First-principles data

Compound; Symmetry; System; Functional; Surface energy γ [J/m^2]
BaSrCaMgSi2O8 (0001) surface; P3m1; -; r2SCAN; 1.19
D022 TaNi3; I4/mmm; (111) surface, no spin; r2SCAN; 2.84